Simulation summary

Within PBEsol ΔSCF on r2SCAN+rVV10 geometries, an N atom (bonded to H and 2 Si) of intact adsorbed SiMe3(NHSiMe3) on fluorinated (001)-oriented m-HfO2 slab with 7.6 bridge-bonded F atoms per nm² (adsorption density 0.95 nm⁻²) (remark: not checked against measurements; one of several forms of this termination; the surface is metastable, as it has a lower form) is found to have a core-level N 1s binding-energy shift (relative to N bonded to H and 2 Si in gaseous SiMe3(NHSiMe3)) of -0.01 eV.
initially bare Au(100), after adsorbing 8.9 F per nm² (1.34 nm² cell) was studied in r2SCAN+rVV10 (remark: a rebuilt layer, which a real surface needn't reach; from a provisional projection), where its mean ICOHP of the intact back bonds to Au before the modification (surface Au bonded to 1 F of the added atoms) equals -0.70 eV and its mean ICOHP of the intact back bonds to Au after the modification (surface Au bonded to 1 F of the added atoms) equals -0.71 eV.
Within HISS, H-decorated O vacancy near the interface of amorphous HfO2 on amorphous SiO2 (2.7 Å into the a-HfO2 from interface 1) (remark: one site in one model; a metastable level in HSE06; the glass itself may hold the carrier; the same calculation in HSE06 missed its lab check) is found to have a transition level above valence band of amorphous HfO2 (+1/0) of 5.80 eV.
The Co-N pair (Co on Cu's site and interstitial N) in Cu [Fm-3m] (108-site supercell, 4.03 Å apart, sharing 1 host neighbour, N beside 6 Cu) was studied in PBEsol on rescaled r2SCAN geometries (remark: not checked against measurements), where its binding energy (positive if they attract) equals 0.015 eV.
a free-standing (001) film of 4 cation layers cut from tetragonal (P42/nmc) ZrO2 (indexed on a 3.6 × 3.6 × 5.2 Å cell, with 2 H2O taken up on each face per 26 Å² cell) was studied in r2SCAN+rVV10 (remark: not checked against measurements; it may have no barrier to the lower form; only metastable), where its mean bond length of H2O bound to 2 cations (at the surface) equals 2.50 Å and its mean Bader charge of H2O bound to 2 cations (at the surface) equals -0.01 e.
A Ga atom (bonded to 4 O; 3.04 Å from the defect) at an O vacancy with one H 2.2 Å away (charge -1; as H on metal; the missing O was bonded to 1 In, 1 Ga and 2 Zn; the metals nearest to the vacant site are Zn at 1.4 Å, Ga at 1.5 Å, Zn at 2.0 Å, In at 2.4 Å and Zn at 3.4 Å) in amorphous oxide with a metal composition of In:Ga:Zn = 4:2:3 was studied in r²SCAN (remark: not checked against measurements; a learned potential made the glass; it may ionize in a larger cell; metals trap two of the electrons, and in HSE06 such forms are almost never as stable as charge +1; without the cell's charged background, about 0.2 eV higher per unit of positive charge; with the core hole its sign may differ), where its initial-state Ga 1s binding-energy shift (relative to its element's mean in the defect-free film) equals 0.30 eV and its initial-state Ga 1s binding-energy shift (relative to the same atom without the defect) equals 0.13 eV.
A Zn atom (bonded to 4 O; to 5 O without the defect; 2.36 Å from the defect) at an O vacancy holding one H (charge +1; as H on metal; the missing O was bonded to 2 In and 2 Zn; nearest metals In at 1.9 Å, Zn at 2.0 Å, Zn at 2.4 Å, In at 2.6 Å and Ga at 3.5 Å) in amorphous oxide with a metal composition of In:Ga:Zn = 5:1:3 was studied in r²SCAN (remark: such values missed their lab check; a learned potential made the glass), where its quadrupole coupling C_Q of ⁶⁷Zn equals -18.9 MHz and its field-gradient asymmetry η equals 0.68.
Within transition-state theory with Eckart tunneling on PW6B95-D3(BJ)//ωB97X-D3(BJ) (ωB97X-V for some structures), the gas-phase addition Mo((CH3)3CN)2Cl2 + N2H4 → Mo((CH3)3CNH)((CH3)3CN)(NH2NH)Cl2 (remark: not checked against measurements; may be far slower at low pressure) is found to have a log10 of the rate constant in cm³ molecule⁻¹ s⁻¹ (100 °C, high-pressure limit) of -23.4, a log10 of the rate constant in cm³ molecule⁻¹ s⁻¹ (200 °C, high-pressure limit) of -21.9, a log10 of the rate constant in cm³ molecule⁻¹ s⁻¹ (300 °C, high-pressure limit) of -20.8 and a log10 of the rate constant in cm³ molecule⁻¹ s⁻¹ (400 °C, high-pressure limit) of -20.0.
Within PBEsol, In/Cl co-substituted anatase TiO2 with 1 In on the Ti sublattice and 1 Cl on the O sublattice per 16 f.u. (lowest-energy arrangement found, relaxed stress-free, SG Pm, a ≤ b per the ideal anatase lattice, single domain at 0 K with strain fixed) (remark: the same calculation in r2SCAN+rVV10 missed its lab check; the cell is polar, so this may be a frozen ferroelectric's response) is found to have a lowest principal static permittivity of 26.6, a middle principal static permittivity of 62.9 and a highest principal static permittivity of 113.
Within r2SCAN on HSE06 geometries, a pair made of O at the P position and a vacant In site (OP–VIn) in zinc-blende InP [F-43m] (charge -1, spin 1/2, about Cs symmetry, nucleus: P with 3 In at 2.51 to 2.53 Å, 3.98 Å from the atom with the most spin, mean of 2 alike) is found to have a net spin on the atom (in its Voronoi cell) of 0.032 electrons.
A Si dangling bond (backed by three Si, a centre of the Pb family) near the interface of SiO2 on Si(001) (model 3) (0.9 Å into the Si from interface 1, total charge 0, reaction: Si-H + H2O → Si-OH + H2) was studied in r²SCAN (remark: one path at one site in one model; not checked against measurements), where its energy of the transition state relative to the neutral passivated site alone and H2O in the gas equals 1.31 eV and its energy of the final state relative to the neutral passivated site alone and H2O in the gas equals -0.48 eV.
interstitial Li in amorphous Ru50Zr50 (initially placed in the largest voids and relaxed, averaged over sites) was studied in PBEsol on r2SCAN geometries (remark: the same calculation in r2SCAN missed its lab check; a learned potential made the glass; single hops understate the barrier to diffusion), where its barrier of the easiest single hop equals 0.88 eV.
Within r2SCAN+rVV10, the reaction Zr(CH3CN)* + CH3CN(g) → Zr(CH3CN)2* at the added Zr atom (originally bonded to 6 F) on β-ZrF4(100) with one additional formula unit of ZrF4 (cell area 1.54 nm²) (remark: not checked against measurements) is found to have a reaction energy of the ligand's uptake of -1.31 eV.
The B primary knock-on atom (PKA) in cubic BN [F-43m] (4-fold coordinated by N, 184 atoms in the cell, 0 K, knock-on direction ≈3° from [-1-1-1] and 68° from an outward bond vector, N atom 4.7 Å ahead and 0.2 Å off that line) was studied in RPBE molecular dynamics (remark: not checked against measurements), where its threshold displacement energy (for any lasting damage) equals 53.8 eV.
Within r2SCAN molecular dynamics, the recoil ejection of O from the surface of initially bare Al(111), then modified (added O: 3.6 per nm²) (kick along the outward normal to the O atom, which has 3 O-Al bonds to the surface and is outermost, 0.83 nm² cell at 0 K, one trajectory after a recoil of 9.299 eV) is found to have a greatest force pulling the O back of 5.14 eV/Å, a rise of the O at the greatest force of 0.98 Å, an angle of its flight from the normal (as the O comes clear) of 7 degrees, a kinetic energy of its lateral motion (as the O comes clear) of 0.01 eV, a kinetic energy of the slab (as the O comes clear) of 0.34 eV and a largest displacement in the slab (as the O comes clear) of 0.71 Å.
Within r2SCAN+rVV10//rev-vdW-DF2, atomic phosphorus adsorbed as a layer on Al/Ru-terminated RuAl(110) (A = 1.01 nm²) (remark: not checked against measurements; at best metastable in rev-vdW-DF2; the slab's lower magnetic state isn't used) is found to have a mean formation energy per adsorbate (16.8 per nm², against PH3(g) and H2(g)) of -0.82 eV.